CdAl$_2$O$_4$ in P2$_1$/m (+1% isotropic strain within the (001) plane) was studied in r2SCAN meta-GGA, where its energy relative to the unstrained cell equals 1.360 meV/atom and its mean in-plane stress, positive in tension equals 2.790 GPa.

In$_5$GaP$_4$Sb$_2$ in Pmm2 (-0.8% isotropic strain within the (010) plane) was studied in BEEF-vdW, where its energy relative to the unstrained cell equals 1.192 meV/atom and its mean in-plane stress, positive in tension equals -0.815 GPa.

Within PET-OMat-S (machine-learned potential), FeCo5Pd in R3m (-0.8% uniaxial strain along [11-20]) is found to have an energy relative to the unstrained cell of 0.455 meV/atom and a uniaxial stress, positive in tension of -1.628 GPa.

Within r2SCAN meta-GGA, Bi2O2Te in I4/mmm (+4.5% shear strain between [100] and [001]) is found to have an energy relative to the unstrained cell of 3.063 meV/atom and a shear stress of 1.105 GPa.

anosovite-type Ta$_3$N$_5$ (-3% uniaxial deformation along [100]) was studied in GGA-PBEsol, where its energy relative to the unstrained cell equals 9.635 meV/atom and its uniaxial stress, positive in tension equals -7.823 GPa.

AgAlO$_2$ in Pna2$_1$ (+1% biaxial (001) strain at constant perpendicular cell length) was studied in PET-MAD-S 1.6+D3(BJ) (machine-learned potential), where its energy relative to the unstrained cell equals 2.040 meV/atom and its mean in-plane stress, positive in tension equals 2.541 GPa.

phi-AgIn$_2$ (under uniaxial strain of +1.5% in the [001] direction, other dimensions fixed) was studied in HSE06 hybrid DFT (remark: doubtful: the k-mesh, or the interpolation on it, may be too coarse), where its energy relative to the unstrained cell equals 1.225 meV/atom and its uniaxial stress, positive in tension equals 0.923 GPa.

Ni$_3$Cu$_2$Zn$_3$ in Immm (-3% isotropic strain within the (001) plane) was studied in PET-OMat-S (machine-learned potential), where its energy relative to the unstrained cell equals 22.54 meV/atom and its mean in-plane stress, positive in tension equals -10.63 GPa.

Within GGA-PBEsol, Ba$_2$SrWO$_6$ in C2/m (+2.25% biaxial (010) strain at constant perpendicular cell length) is found to have an energy relative to the unstrained cell of 11.31 meV/atom and a mean in-plane stress, positive in tension of 5.259 GPa.

Within r2SCAN meta-GGA, B$_5$P$_2$Bi$_2$Sb in R3m (-2.4% isotropic strain within the (11$\bar{2}$0) plane) is found to have an energy relative to the unstrained cell of 16.89 meV/atom and a mean in-plane stress, positive in tension of -7.057 GPa.

Sc3Cu4 in I4/mmm (-0.8% biaxial strain in the (001) plane) was studied in SevenNet-0 (machine-learned potential), where its energy relative to the unstrained cell equals 0.469 meV/atom and its mean in-plane stress, positive in tension equals -0.586 GPa.

Within GGA-PBEsol, In$_3$Al$_2$N$_2$P$_3$ in R3m (-2% isotropic strain within the (0001) plane) is found to have an energy relative to the unstrained cell of 8.829 meV/atom and a mean in-plane stress, positive in tension of -3.736 GPa.

Within PET-OMat-S (machine-learned potential), Ga$_2$AlN$_3$ in P3m1 (-2% isotropic strain within the (0001) plane) is found to have an energy relative to the unstrained cell of 12.47 meV/atom and a mean in-plane stress, positive in tension of -9.102 GPa.

Co$_7$Ag in Fmm2 (+2% isotropic strain within the (001) plane) was studied in GGA-PBEsol (remark: doubtful), where its energy relative to the unstrained cell equals 9.882 meV/atom.

Within GGA-PBEsol, ScBi$_2$SeS$_3$Cl in Cm (-0.75% isotropic strain within the (001) plane) (remark: doubtful: it relaxed to a cell whose proportions differ from the given one's by over 8%) is found to have an energy relative to the unstrained cell of 1.431 meV/atom and a mean in-plane stress, positive in tension of -1.016 GPa.

Within CHGNet 0.3.0 (machine-learned potential), Ge3Si in P21/m (+1% biaxial strain in the (001) plane) is found to have an energy relative to the unstrained cell of 0.473 meV/atom and a mean in-plane stress, positive in tension of 0.299 GPa.

Within CHGNet 0.3.0 (machine-learned potential), Mg$_2$ZrTiO$_6$ in R3 (+2.4% isotropic strain within the (11$\bar{2}$0) plane) is found to have an energy relative to the unstrained cell of 7.866 meV/atom and a mean in-plane stress, positive in tension of 4.555 GPa.

Within GGA-PBEsol, In$_3$Ga$_4$P$_3$Sb$_4$ in R3m (under uniaxial strain of +2.25% in the [0001] direction, other dimensions fixed) is found to have an energy relative to the unstrained cell of 4.530 meV/atom and a uniaxial stress, positive in tension of 2.357 GPa.

InF$_3$ in R$\bar{3}$c (-3% isotropic strain within the (0001) plane) was studied in MACE-MPA-0+D3(BJ) (machine-learned potential), where its energy relative to the unstrained cell equals 2.409 meV/atom and its mean in-plane stress, positive in tension equals -0.903 GPa.

KSeO4 in P-1 (+2.25% uniaxial strain along [100], other dimensions held) was studied in GGA-PBEsol, where its energy relative to the unstrained cell equals 0.222 meV/atom and its uniaxial stress, positive in tension equals 0.535 GPa.

SrCaIrRh3 in R3m (+2% biaxial strain in the (11-20) plane) was studied in PET-MAD-S 1.6 (machine-learned potential), where its energy relative to the unstrained cell equals 9.045 meV/atom and its mean in-plane stress, positive in tension equals 3.825 GPa.

Within GGA-PBEsol, Ti$_3$Nb$_2$V$_2$N$_7$ in R3m (+1.5% isotropic strain within the (0001) plane) (remark: doubtful) is found to have an energy relative to the unstrained cell of 6.197 meV/atom.

Within SevenNet-l3i5 (machine-learned potential), LaPdZn in Pnma (+1% uniaxial deformation along [001]) (remark: doubtful: it relaxed to a cell whose proportions differ from the given one's by over 8%) is found to have an energy relative to the unstrained cell of 0.184 meV/atom and a uniaxial stress, positive in tension of 0.270 GPa.

ordered Hg$_{0.4}$Zn$_{0.6}$S in R3m (-2% uniaxial deformation along [1$\bar{1}$00]) was studied in Stillinger-Weber (force field), where its energy relative to the unstrained cell equals 2.290 meV/atom and its uniaxial stress, positive in tension equals -1.615 GPa.